Relaxed structures from a DFT study of Be on Al's site at the Al core of the 30° Shockley partial in AlAs (F-43m)

They can include metastable forms and reference structures, such as a clean host or a free molecule. Learned potentials proposed many of the starting structures, and made any amorphous part.

The defect in the dipole's cell (Al287As288Be, charge -1), relaxed in r2SCAN:
576
Lattice="21.4726 -19.6914 0.9582 20.3661 19.6914 -0.876 0 0 16.0645" pbc="T T T"
As 12.509 9.421 -0.376
Al 14.847 10.231 -0.254
Al 28.772 10.234 -0.314
As 17.217 6.142 -0.205
As 24.186 6.13 -0.176
Al 26.499 6.944 -0.232
Al 19.542 6.952 -0.173
As 19.514 9.41 -0.187
As 26.466 9.402 -0.235
Al 21.835 10.224 -0.182
As 14.876 12.695 -0.228
Al 17.208 13.512 -0.153
Al 24.149 13.5 -0.177
Al 17.287 3.685 -0.139
Al 24.256 3.671 -0.12
As 21.835 12.683 -0.146
As 17.276 15.971 -0.063
As 24.171 15.959 -0.1
Al 15.24 0.415 0.038
Al 22.067 0.394 0.027
Al 19.608 16.81 -0.041
As 12.994 -0.461 0.126
Al 26.893 -2.877 0.222
Al 13.019 -2.926 0.28
As 29.337 -6.953 0.382
As 31.69 -3.598 0.37
Al 10.748 -6.31 0.465
Al 31.662 -6.084 0.473
As 10.78 -3.897 0.47
As 8.403 -7.014 0.593
Al 6.103 -2.897 0.711
Al 34.044 -2.818 0.827
As 6.15 -0.424 0.85
Al 3.911 0.453 0.957
As 41.281 -0.42 1.065
Al 38.981 0.418 1.129
As 34.213 -0.373 1.225
As 4.234 2.894 1.206
Al 6.592 3.695 1.272
As 6.649 6.153 1.372
Al 34.548 3.752 1.475
As 34.591 6.201 1.511
As 32.239 3.021 1.634
Al 8.992 6.94 1.554
Al 11.338 10.267 1.609
As 11.44 2.82 1.665
As 13.705 6.141 1.709
Al 29.957 7.006 1.657
As 29.942 9.454 1.676
As 9.597 -0.613 1.756
Al 13.763 3.681 1.784
Al 27.723 3.679 1.827
As 20.707 6.132 1.842
As 27.664 6.142 1.769
Al 23.025 6.946 1.832
Al 16.037 6.955 1.79
As 16.021 9.416 1.767
As 22.993 9.405 1.822
Al 18.349 10.23 1.82
Al 25.309 10.218 1.782
As 25.3 12.675 1.814
As 30.08 -0.431 1.918
As 18.458 2.858 1.891
As 25.419 2.855 1.892
Al 20.776 3.674 1.902
As 18.365 12.69 1.857
Al 20.688 13.512 1.873
Al 23.06 16.808 1.936
As 23.253 -0.428 2.036
Al 25.559 0.395 2.002
As 20.741 15.972 1.959
As 16.305 -0.418 2.101
Al 11.788 0.405 2.054
Al 18.611 0.403 2.052
As 18.764 -16.812 2.208
Al 21.077 -15.967 2.168
As 21.148 -13.515 2.24
Al 23.458 -12.638 2.242
As 23.42 -10.193 2.16
Al 18.893 -9.438 2.236
Al 21.17 -6.189 2.2
As 21.083 -3.716 2.173
Al 16.444 -2.878 2.208
Al 23.393 -2.888 2.176
Al 16.536 -12.684 2.302
As 16.557 -10.231 2.326
Al 25.751 -9.445 2.311
As 18.834 -6.973 2.266
As 25.802 -6.978 2.288
Al 14.188 -6.17 2.349
As 14.142 -3.709 2.308
As 28.093 -3.695 2.269
Al 30.414 -2.835 2.305
Al 32.212 0.668 2.301
Al 28.122 -6.156 2.363
Al 9.566 -3.015 2.397
As 30.489 -10.275 2.467
Al 11.901 -9.454 2.464
As 11.883 -7.004 2.497
As 32.837 -6.945 2.513
Al 7.242 -6.205 2.613
Al 35.18 -6.157 2.728
As 7.255 -3.754 2.669
Al 7.501 0.42 2.737
As 35.24 -3.696 2.815
Al 37.593 -2.882 2.91
As 2.843 -0.42 2.974
Al 0.552 0.428 3.033
As 37.82 -0.428 3.114
Al 35.518 0.377 3.215
As 7.817 2.829 3.266
As 35.667 2.858 3.444
Al 33.438 6.997 3.539
Al 10.186 3.596 3.606
As 10.179 6.079 3.591
As 12.51 9.419 3.641
Al 31.144 3.823 3.674
As 31.105 6.258 3.662
Al 12.508 6.943 3.694
Al 28.782 10.244 3.699
As 14.943 2.857 3.832
As 28.888 2.858 3.824
As 17.211 6.133 3.812
As 24.192 6.134 3.837
Al 19.538 6.948 3.844
Al 26.504 6.956 3.781
As 19.515 9.409 3.83
As 26.473 9.414 3.78
Al 14.844 10.236 3.763
Al 21.837 10.227 3.835
As 14.868 12.701 3.791
Al 24.165 13.511 3.839
As 21.947 2.854 3.918
Al 17.277 3.673 3.881
Al 24.256 3.674 3.892
As 21.847 12.689 3.869
Al 17.201 13.513 3.867
As 24.219 15.976 3.914
As 26.687 -0.425 4.044
Al 22.093 0.396 4.032
Al 28.99 0.379 3.963
As 17.259 15.973 3.961
Al 19.589 16.808 3.979
As 19.796 -0.43 4.051
Al 15.086 0.407 4.076
As 22.223 -16.805 4.169
Al 17.604 -15.988 4.229
Al 24.549 -15.961 4.175
Al 22.342 -9.441 4.228
As 17.61 -3.702 4.212
As 24.572 -3.703 4.21
Al 19.922 -2.891 4.17
Al 26.892 -2.875 4.244
As 12.747 -0.429 4.19
As 17.673 -13.526 4.298
As 24.617 -13.504 4.251
Al 19.991 -12.697 4.254
Al 26.949 -12.698 4.328
As 20.008 -10.239 4.282
As 26.976 -10.237 4.331
Al 15.393 -9.432 4.343
As 15.361 -6.977 4.341
As 22.303 -6.975 4.258
Al 17.676 -6.163 4.268
Al 24.624 -6.166 4.281
Al 12.961 -2.885 4.3
As 13.08 -10.252 4.439
Al 29.311 -9.425 4.446
As 29.34 -6.948 4.395
As 31.704 -3.59 4.381
Al 10.693 -6.15 4.488
Al 31.668 -6.08 4.486
As 10.647 -3.658 4.501
As 8.396 -6.993 4.608
Al 6.175 -2.895 4.723
Al 34.081 -2.849 4.829
As 6.436 -0.429 4.817
Al 4.094 0.423 4.942
Al 32.282 0.667 4.891
As 41.215 -0.42 5.094
Al 38.919 0.418 5.166
As 4.263 2.879 5.21
As 34.423 -0.442 5.26
Al 6.611 3.684 5.271
As 6.659 6.146 5.375
Al 34.57 3.756 5.477
As 34.597 6.204 5.53
Al 8.998 6.94 5.562
Al 11.337 10.269 5.622
As 11.395 2.791 5.706
As 32.281 2.999 5.654
As 13.693 6.122 5.729
Al 29.952 7.016 5.686
As 29.94 9.461 5.696
Al 13.739 3.656 5.81
Al 27.714 3.684 5.816
As 27.659 6.146 5.782
Al 16.029 6.945 5.805
Al 23.027 6.944 5.846
As 16.017 9.408 5.78
As 22.992 9.402 5.838
Al 18.347 10.226 5.835
Al 25.308 10.213 5.799
As 25.295 12.669 5.836
As 18.464 2.857 5.904
As 25.412 2.857 5.905
Al 20.781 3.673 5.917
As 20.709 6.131 5.857
As 18.366 12.686 5.868
Al 20.69 13.511 5.885
Al 23.065 16.814 5.937
As 30.276 -0.364 5.96
Al 18.626 0.401 6.034
Al 25.527 0.398 6.033
As 20.747 15.972 5.965
As 16.326 -0.425 6.053
As 23.23 -0.428 6.065
As 18.747 -16.813 6.225
Al 21.066 -15.977 6.186
As 21.077 -3.7 6.201
Al 16.444 -2.883 6.207
Al 23.392 -2.885 6.199
As 21.14 -13.52 6.261
Al 16.539 -12.686 6.322
Al 23.464 -12.69 6.267
As 23.484 -10.233 6.282
Al 18.859 -9.425 6.296
Al 25.813 -9.428 6.338
As 18.824 -6.966 6.289
As 25.816 -6.963 6.309
Al 14.192 -6.175 6.348
Al 21.145 -6.161 6.261
As 14.143 -3.716 6.285
As 28.121 -3.67 6.282
Al 30.447 -2.796 6.318
Al 11.658 0.391 6.272
As 16.54 -10.231 6.353
Al 11.902 -9.457 6.446
As 11.886 -7.009 6.443
Al 28.144 -6.137 6.38
As 30.489 -10.275 6.478
As 32.834 -6.944 6.529
Al 7.237 -6.217 6.641
Al 9.538 -3.012 6.634
As 7.232 -3.77 6.723
Al 35.176 -6.156 6.754
As 35.226 -3.694 6.857
Al 37.578 -2.875 6.939
As 2.873 -0.41 6.919
Al 0.573 0.426 7.002
Al 7.368 0.445 6.96
As 37.77 -0.418 7.175
As 9.54 -0.605 7.256
Al 35.468 0.436 7.304
As 7.778 2.864 7.303
As 35.666 2.894 7.473
Al 10.163 3.614 7.636
As 10.17 6.092 7.61
Al 33.431 7.004 7.555
Al 31.123 3.76 7.666
As 31.113 6.212 7.668
Al 12.504 6.946 7.71
As 12.507 9.421 7.656
Al 28.774 10.234 7.719
As 14.966 2.858 7.844
As 28.854 2.884 7.83
As 17.217 6.14 7.827
Al 26.5 6.944 7.8
As 19.513 9.41 7.846
As 26.468 9.402 7.797
Al 14.845 10.231 7.779
As 14.875 12.694 7.804
Al 29.027 0.432 7.913
As 21.945 2.853 7.938
Al 17.287 3.684 7.893
Al 24.257 3.672 7.912
As 24.186 6.13 7.856
Al 19.542 6.951 7.859
Al 21.835 10.224 7.85
As 21.835 12.683 7.886
Al 17.208 13.512 7.879
Al 24.149 13.5 7.856
As 24.171 15.96 7.933
As 26.726 -0.414 8.032
As 17.276 15.971 7.969
Al 19.608 16.81 7.992
As 19.759 -0.421 8.078
Al 15.24 0.414 8.07
Al 22.068 0.394 8.059
As 22.229 -16.807 8.179
Al 24.559 -15.976 8.184
As 17.591 -3.693 8.232
As 24.583 -3.695 8.226
Al 19.905 -2.88 8.197
As 12.994 -0.461 8.158
Al 17.61 -15.984 8.255
As 17.674 -13.523 8.32
As 24.627 -13.519 8.273
Al 19.991 -12.701 8.282
Al 26.961 -12.714 8.339
As 20.008 -10.241 8.308
Al 22.331 -9.43 8.304
As 22.311 -6.969 8.283
Al 17.659 -6.154 8.296
Al 24.634 -6.156 8.305
Al 13.019 -2.926 8.313
Al 26.905 -2.866 8.255
As 26.991 -10.248 8.36
Al 15.373 -9.427 8.369
As 15.342 -6.968 8.362
As 29.338 -6.952 8.415
As 31.69 -3.598 8.402
As 13.054 -10.231 8.458
Al 29.322 -9.429 8.466
Al 10.748 -6.31 8.497
Al 31.665 -6.083 8.506
As 10.78 -3.897 8.502
As 8.404 -7.014 8.625
Al 6.103 -2.897 8.744
Al 34.044 -2.819 8.859
As 6.15 -0.424 8.883
Al 3.911 0.453 8.992
As 41.282 -0.419 9.098
Al 38.981 0.415 9.163
As 4.233 2.895 9.243
As 34.213 -0.375 9.259
Al 6.593 3.694 9.306
As 6.649 6.152 9.408
Al 34.547 3.751 9.509
As 34.589 6.2 9.545
Al 8.993 6.94 9.587
Al 11.337 10.267 9.643
As 11.44 2.82 9.697
As 32.238 3.021 9.667
As 13.705 6.141 9.741
Al 29.958 7.007 9.69
As 29.943 9.454 9.709
As 9.598 -0.614 9.788
Al 13.763 3.681 9.816
As 27.664 6.143 9.802
Al 16.038 6.955 9.822
As 16.02 9.415 9.799
Al 25.309 10.217 9.814
As 25.3 12.675 9.846
As 18.458 2.857 9.924
As 25.42 2.857 9.925
Al 20.776 3.674 9.935
Al 27.724 3.68 9.859
As 20.707 6.132 9.874
Al 23.025 6.946 9.864
As 22.993 9.405 9.854
Al 18.349 10.23 9.852
As 18.365 12.69 9.889
Al 20.688 13.511 9.905
As 30.08 -0.43 9.951
Al 25.56 0.398 10.035
As 20.741 15.972 9.992
Al 23.06 16.808 9.969
As 16.306 -0.418 10.133
As 23.254 -0.425 10.069
Al 11.788 0.405 10.086
Al 18.611 0.402 10.087
As 18.762 -16.814 10.242
Al 21.077 -15.979 10.204
As 21.08 -3.699 10.214
Al 16.444 -2.877 10.244
Al 23.397 -2.883 10.217
As 21.145 -13.522 10.282
Al 16.534 -12.689 10.343
Al 23.469 -12.698 10.293
As 23.484 -10.241 10.33
Al 18.857 -9.425 10.327
As 18.825 -6.966 10.302
As 25.808 -6.973 10.33
Al 21.147 -6.16 10.292
As 14.142 -3.708 10.341
As 28.096 -3.691 10.304
Al 30.417 -2.833 10.339
Al 32.213 0.668 10.335
As 16.538 -10.234 10.366
Al 25.811 -9.436 10.363
Al 14.188 -6.17 10.385
Al 28.133 -6.151 10.4
Al 9.566 -3.015 10.429
As 30.487 -10.274 10.505
Al 11.903 -9.453 10.5
As 11.884 -7.004 10.529
As 32.837 -6.945 10.546
Al 7.242 -6.206 10.645
As 7.255 -3.754 10.701
Al 35.18 -6.157 10.761
As 35.24 -3.696 10.848
Al 7.501 0.42 10.769
Al 37.593 -2.882 10.943
As 2.843 -0.42 11.008
As 37.82 -0.428 11.148
Al 0.552 0.428 11.067
Al 35.518 0.376 11.249
As 7.817 2.829 11.299
As 35.667 2.858 11.478
Al 10.186 3.596 11.638
As 10.179 6.079 11.624
Al 33.438 6.997 11.575
Al 31.145 3.824 11.708
As 31.105 6.258 11.695
Al 12.507 6.943 11.726
As 12.51 9.419 11.674
Al 28.783 10.244 11.732
As 17.211 6.133 11.844
Al 26.504 6.956 11.814
As 26.473 9.415 11.812
Al 14.844 10.236 11.796
As 14.867 12.701 11.823
As 14.943 2.857 11.864
As 28.888 2.858 11.856
Al 17.277 3.674 11.914
Al 24.256 3.674 11.926
As 24.192 6.134 11.87
Al 19.538 6.948 11.876
As 19.515 9.409 11.861
Al 21.837 10.227 11.866
As 21.847 12.689 11.901
Al 17.201 13.513 11.899
Al 24.165 13.51 11.871
As 24.219 15.976 11.946
Al 28.99 0.379 11.996
As 21.947 2.854 11.951
As 17.259 15.973 11.994
Al 19.589 16.808 12.012
As 19.796 -0.429 12.088
As 26.687 -0.424 12.077
Al 15.086 0.407 12.109
Al 22.093 0.397 12.067
As 22.223 -16.805 12.208
Al 24.549 -15.962 12.219
As 17.611 -3.702 12.247
As 24.572 -3.702 12.247
Al 19.922 -2.89 12.221
As 12.747 -0.429 12.223
Al 17.604 -15.988 12.266
As 17.673 -13.526 12.336
As 24.616 -13.506 12.314
Al 19.992 -12.697 12.305
As 20.008 -10.239 12.332
As 22.304 -6.976 12.308
Al 17.676 -6.162 12.321
Al 24.625 -6.165 12.331
Al 12.961 -2.885 12.334
Al 26.892 -2.874 12.28
Al 26.949 -12.699 12.364
As 26.976 -10.237 12.394
Al 15.394 -9.432 12.395
Al 22.343 -9.441 12.378
As 15.361 -6.976 12.376
As 29.34 -6.948 12.433
As 31.704 -3.589 12.414
As 13.08 -10.252 12.476
Al 29.311 -9.425 12.489
Al 10.693 -6.15 12.522
Al 31.668 -6.079 12.52
As 10.647 -3.658 12.533
As 8.396 -6.993 12.64
Al 6.175 -2.895 12.755
As 6.437 -0.43 12.849
Al 34.082 -2.849 12.862
Al 32.282 0.667 12.925
Al 4.095 0.422 12.977
As 41.215 -0.421 13.128
Al 38.92 0.42 13.199
As 4.265 2.876 13.248
As 34.423 -0.441 13.293
Al 6.61 3.685 13.304
As 6.658 6.146 13.411
Al 34.572 3.757 13.511
As 34.599 6.205 13.564
Al 8.996 6.94 13.596
As 11.395 2.791 13.738
As 32.282 2.999 13.687
Al 29.951 7.015 13.719
As 29.939 9.46 13.729
Al 11.338 10.269 13.656
Al 13.739 3.656 13.842
Al 27.714 3.683 13.849
As 13.693 6.122 13.761
As 27.659 6.146 13.815
Al 16.029 6.946 13.837
As 16.017 9.408 13.812
Al 25.308 10.213 13.831
As 18.463 2.858 13.937
As 25.411 2.856 13.938
Al 20.78 3.674 13.95
As 20.709 6.132 13.889
Al 23.027 6.944 13.878
As 22.992 9.402 13.87
Al 18.347 10.225 13.867
As 18.366 12.686 13.901
As 25.295 12.669 13.868
Al 20.69 13.511 13.917
As 30.275 -0.365 13.993
As 20.746 15.971 13.997
Al 23.065 16.813 13.969
As 16.326 -0.424 14.086
As 23.229 -0.431 14.098
Al 18.625 0.402 14.069
Al 25.526 0.396 14.067
Al 21.066 -15.965 14.224
As 21.08 -3.718 14.241
Al 16.445 -2.883 14.243
Al 23.388 -2.889 14.24
As 18.749 -16.811 14.26
As 21.144 -13.513 14.304
Al 23.454 -12.63 14.318
As 18.833 -6.972 14.325
As 14.143 -3.716 14.318
As 28.119 -3.673 14.316
Al 11.657 0.391 14.305
Al 16.542 -12.681 14.363
As 16.558 -10.228 14.393
Al 18.894 -9.436 14.386
Al 25.753 -9.437 14.388
As 25.812 -6.968 14.351
Al 14.193 -6.176 14.385
Al 21.169 -6.19 14.352
Al 28.134 -6.14 14.415
Al 30.445 -2.798 14.351
As 30.49 -10.275 14.516
As 23.418 -10.188 14.452
Al 11.901 -9.457 14.482
As 11.886 -7.009 14.476
As 32.834 -6.944 14.563
Al 7.237 -6.218 14.673
Al 9.538 -3.012 14.666
Al 35.176 -6.155 14.787
As 7.232 -3.77 14.755
As 35.226 -3.694 14.89
Al 37.578 -2.875 14.971
As 2.872 -0.412 14.952
Al 0.573 0.429 15.034
Al 7.368 0.445 14.992
As 37.77 -0.417 15.207
As 9.54 -0.605 15.288
Al 35.47 0.44 15.337
As 7.779 2.863 15.336
As 35.672 2.898 15.506
As 10.17 6.091 15.642
Al 33.431 7.004 15.587
Al 10.163 3.614 15.668
Al 31.121 3.758 15.698
As 31.113 6.21 15.7
Al 12.504 6.946 15.742
Al 29.023 0.428 15.945
As 14.966 2.859 15.877
As 28.853 2.881 15.862
As 21.945 2.853 15.97
As 19.759 -0.423 16.11
As 26.723 -0.421 16.064
As 22.23 -16.806 16.211
Al 24.557 -15.964 16.217
Al 19.909 -2.884 16.229
Al 17.616 -15.97 16.288
As 24.62 -13.513 16.305
Al 20.003 -12.635 16.315
As 20.151 -10.192 16.339
Be 22.324 -9.423 16.334
As 22.312 -7.12 16.315
Al 17.666 -6.16 16.329
Al 24.576 -6.188 16.336
As 17.593 -3.696 16.264
As 24.575 -3.715 16.258
As 17.692 -13.509 16.352
Al 26.951 -12.707 16.372
As 26.982 -10.244 16.392
Al 15.378 -9.43 16.402
As 15.344 -6.969 16.394
As 13.056 -10.231 16.491
Al 29.31 -9.43 16.498
